Computed values

LAK with a full core hole on r²SCAN geometries gives an O atom (neighbours Ga at 1.88 Å (which has 5 O), Zn at 1.96 Å (4 O), Zn at 2.02 Å (4 O), In at 2.23 Å (6 O)) in melt-quenched amorphous InGaZnO4 (quench rate 3 K/ps) (defect-free, quenched sample 1, 1 eV broadening, energy scale calibrated to ZnO's measured peak) (remark: such values missed their lab check; a learned potential made the glass) an onset of the O K-edge absorption (where the cross-section reaches 0.25 Mb) of 532.86 eV, a centroid of the O K-edge absorption (over 528 to 548 eV) of 538.50 eV, a peak energy of the O K-edge absorption (1st of 2 peaks) of 534.7 eV and a peak energy of the O K-edge absorption (2nd of 2 peaks) of 545.9 eV.